DFT results

formula  symmetry  case  functional  remark  total magnetic moment difference (cell with one vacancy minus perfect cell) [μB]
Ca3MoO6  P21/c  neutral O vacancy  r2SCAN  unsure  0.00
Sc2Zr5O13  R3, no. 146  V_{O} (q = 0)  r2SCAN  -  0.00
Bi2O2Se  I4/mmm, no. 139  V_{Bi} (q = 0)  r2SCAN+rVV10  unsure  0.00
Sc3GaO  Pm-3m, no. 221  V_{Ga} (q = 0)  r2SCAN  -  0.00
Mg3Ag4  I4/mmm, no. 139  V_{Mg} (q = 0)  r2SCAN  -  0.00
AgBiPtS2  Cmc2_1, no. 36  V_{S} (q = 0)  r2SCAN  -  0.00
H-type La2Si2O7  P-1, no. 2  V_{O} (q = 0)  r2SCAN  -  0.00
SrZn2N2  P-3m1, no. 164  V_{Zn} (q = 0)  r2SCAN  -  0.00
Ca2Ga2O5  Ima2, no. 46  V_{O} (q = 0)  r2SCAN  -  0.00
ZnMnTi2O6  R3, no. 146  V_{O} (q = 0)  r2SCAN+U  -  0.00
TlGaSe2  I4/mcm, no. 140  V_{Ga} (q = 0)  r2SCAN+rVV10  -  0.00
SrPdCu  Pnma, no. 62  V_{Pd} (q = 0)  r2SCAN  -  0.00